First-principles data

MoTa5 (C2/m, #12) / HISS / computed band gap 0.00 eV
In2N4ScY (R-3m, #166), -0.8% uniaxial strain along [0001] / DFT (PBEsol) / energy relative to the unstrained cell 0.787 meV/atom / uniaxial stress, positive in tension -2.291 GPa
Ag2Au2InLa (Imm2, #44) / DFT (r2SCAN) / mean distance from Au to its 6 nearest neighbours 2.830 Å
CaAl2Ge2O8 (P-3), on the lattice of SrAl2Ge2O8 / DD-RSH-CAM / computed band gap 8.08 eV
CuHg2InTe4 (Cm, #8) / DFT (PBEsol) (remark: without LO-TO splitting) / highest zone-center phonon frequency 170 cm⁻¹
MnO (P63mc, #186), on the lattice of CdO / DFT (r2SCAN) / net magnetic moment 2.50 μB per atom
BiLi2LuTe4 (P2/m, #10) / PET-OMAD-S (machine-learned potential) / shear modulus (Hill average) 16.79 GPa / Young's modulus (Hill average) 42.34 GPa / Poisson's ratio (Hill average) 0.261 / longitudinal speed of sound in a polycrystal 2.758 km/s / transverse speed of sound in a polycrystal 1.570 km/s / elastic Debye temperature 171.8 K
CuNi2Y3 (P4/mmm, #123) / DFT (r2SCAN) (remark: without LO-TO splitting) / highest zone-center phonon frequency 175 cm⁻¹